We ran DFT (r2SCAN) on MgCuP [Pnma] and found that its spin polarisation of the current along its most favourable direction is 0.0 %, its maximum altermagnetic spin splitting is 0.00 eV and its mean altermagnetic spin-splitting energy ⟨ΔE⟩ is 0.000 eV.
We ran r2SCAN+rVV10 on Tl2CuMnFeS4 [P4222] and found that its spin polarisation of the current along its most favourable direction is 0.0 %, its maximum altermagnetic spin splitting is 0.00 eV, its mean altermagnetic spin-splitting energy ⟨ΔE⟩ is 0.000 eV and its altermagnetic (AM) stabilisation energy ΔE = min(E_non-AM) − min(EAM) is -0.4 meV per magnetic atom.